DFT results

H-terminated Si(001)-(2×1) with one subsurface Ga atom directly below the reaction site, reaction H* + H* → H2(g) (recombinative desorption) at the two atoms of one dimer (Si-H and Si-H), 2.36 nm² cell / r²SCAN+rVV10 / TS distance between the two H atoms that become bonded: 1.03 Å / transition-state interatomic distance of the Si–H bond broken in the reaction, smaller of two values: 1.63 Å / R(Si-H) in the transition-state geometry, longer of the two bonds broken: 2.04 Å / νi(TS), lower bound: 968 cm^-1
amorphous SiO2 surface bearing 4.1 OH groups per nm², reaction O-H* + Hf(OtBu)4 → O-Hf(OtBu)3* + tBuOH (Hf(OtBu)4 = tetrakis(tert-butoxo)hafnium) at a full inhibitor layer of bis(dimethylamino)dimethylsilane (bound by SiMe2(NMe2)2 + H* → SiC4H12N* + C2H7N; 2.1 per nm²), 1.45 nm² cell, gas at 10 Pa / transition-state theory on rev-vdW-DF2//r²SCAN+rVV10 (remark: not checked against measurements; one patch of a glass that a learned potential made; the slab has a lower form; with estimated vibrations) / log10 of the back-reaction rate constant in s⁻¹ at 250 °C: 6.9 / decadic logarithm of the reaction probability per incident molecule at 250 °C: -20.3
hydroxylated (-111) surface of monoclinic HfO2 with 2.3 terminal and 2.3 bridging OH groups per nm², Si atom (in C3H9Si; bonded to 3 C, and to O of the surface) of the adsorbed product of the step O-H* + SiMe3(NMe2) → O-SiMe3* + HNMe2, coverage 0.76 per nm² / r²SCAN on r²SCAN+rVV10 geometries (remark: the product may have lower forms) / ground-state Bader charge of Si: 2.90 e / Bader atomic charge q(Si) in the core-hole final state, hole charge counted: 2.24 e / adsorbate Bader electron gain in the core-hole state (overstates charge transfer): 0.23
interstitial O in amorphous In-Zn oxide (In:Zn = 5:1), Fermi level at the conduction band minimum, against ½O2 / HSE06 (relaxed in HSE06) (remark: a learned potential made the glass; not checked against measurements, and a related check on crystals missed) / standard deviation of the defect formation energy across sites (q = 0): 0.21 eV / standard deviation of the defect formation energy across sites (q = -1): 0.28 eV / standard deviation of the defect formation energy across sites (q = -2): 0.29 eV
reaction AlH3(N(CH3)3)* → AlH2(N(CH3)3)* + H* on Ir(111) precovered with 11.6 F per nm², 1.03 nm² cell / optB88-vdW//rev-vdW-DF2 (remark: the same calculation in rev-vdW-DF2 missed its lab check on clean surfaces' barriers; it may split as it lands; the saddle has no imaginary mode on a rigid slab) / activation energy from the adsorbed reactant: 0.15 eV
adsorbed Al(CH3)Cl on Al/Ni-terminated NiAl(110) / rev-vdW-DF2 / net Bader charge of the adsorbate: 0.32 e / work function shift on adsorption at 1 adsorbate per 0.94 nm²: -0.05 eV / top harmonic vibrational frequency of the adsorbed species: 3011 cm^-1
Hf_Co defect 4.3 Å beneath the Co/Si-terminated (100) surface of CoSi / RPBE on rescaled rev-vdW-DF2 geometries (remark: the same calculation in rev-vdW-DF2 missed its lab check on pure metals; the clean slab may be magnetic) / E_sub (Hf from Hf(s), Co to FM Co(s)): 2.55 eV
gaseous YH(NHMe)2, name: hydridobis(methylamido)yttrium / ωB97M-V without VV10//ωB97X-D3(BJ) (remark: not checked against measurements) / mean static electronic polarisability: 13.5 Å^3
short-circuited Rh(110)/Hf0.5Zr0.5O2(001)/Rh(110) capacitor with a polar Pca2_1 film, 8 cation planes thick, ordered alloy, fcc Rh strained to fit the film, abrupt single-domain model, polarization counted from cubic fluorite, polarized from bottom to top, with one O moved from the film's outermost layer into the electrode at the top interface, one per 79 Å², neutral cell / r²SCAN+rVV10 (remark: not checked against measurements; an unfinished lab check has two electrodes in the wrong order) / film-to-electrode O transfer energy ΔE: 3.73 eV
polar orthorhombic (Pca21) Hf0.5Zr0.5O2 with Sr on 6.25% of the cation sites and compensating vacancies on 3.12% of the O sites, stress-free, one quasi-random Hf15Zr15Sr2O62 cell / GGA-PBEsol / εr^S (static, mean): 24.5 / ε11^S (static, a = long axis): 22.0 / clamped static relative permittivity along b: 25.1 / static relative permittivity εr along the polar c-axis at constant strain: 26.3
Au (space group Fm-3m), tin replacing gold at the intrinsic stacking fault on the (111) plane, relative to its site in the bulk / r²SCAN (VASP) (remark: not checked against measurements) / E_seg (hexagonal stacking, 1.2 Å from the fault midplane): -0.085 eV / E_site at d = 3.6 Å from the fault center (cubic layer): -0.038 eV / E_site at d = 6.0 Å from the fault center (cubic layer): -0.007 eV / E_site at d = 10.7 Å from the fault center (cubic layer): 0.000 eV
zinc-blende AlP, Ta replacing Al / HSE / maximum stable charge state: 2 e / lowest stable defect charge state: 0.00 e
surface-adsorbed cyclo-CH2CH2CH2CH2CHCH on Si-terminated, (10-11)-oriented hexagonal MoSi2 / detailed balance with unit sticking on rev-vdW-DF2 (remark: this method missed its lab check on binding energies) / log10 of the desorption rate constant in s⁻¹ at 200 °C: 3.8 / log10 of the desorption rate constant in s⁻¹ at 300 °C: 6.2 / log10 of the desorption rate constant in s⁻¹ at 400 °C: 7.9
gas-phase reaction ZrCl3(Me-amd) → ZrCl2(Me-amd) + Cl, Me-amd: N,N'-dimethylacetamidinato / CCSD(T)//PBE0-D3(BJ) (remark: not checked against measurements) / BDE_298: 456.4 kJ/mol
uncovered Mo(110) surface, reaction NH2* → NH* + H* (ligand's decomposition on a metal; following NH3 → NH2* + H), 1.12 nm² cell / rev-vdW-DF2//r²SCAN+rVV10 (remark: not checked against measurements) / energy of reaction: -0.87 eV / ΔE to the best-site product found: -0.93 eV
short-circuited W(110)/Hf0.5Zr0.5O2(001)/W(110) capacitor with a polar Pca2_1 film, 8 cation planes thick, ordered alloy, bcc W strained to fit the film, abrupt single-domain model, polarization counted from cubic fluorite, polarized from bottom to top, with one O moved from the film's outermost layer into the electrode at the bottom interface, one per 79 Å², neutral cell / r²SCAN+rVV10 (remark: not checked against measurements; the moved atom left the layer that it was put in; an unfinished lab check has two electrodes in the wrong order) / film-to-electrode O transfer energy ΔE: 3.65 eV